1. Mg₂Cd₂ZnHgTe₆ [P1]: r²SCAN electron effective mass 0.12 mₑ
2. zircon-type ZrSiO₄, -1.5% uniaxial strain along [110]: r²SCAN static k value 12; vs measured: unstrained ZrSiO4 (tetragonal, I41/amd): static permittivity 12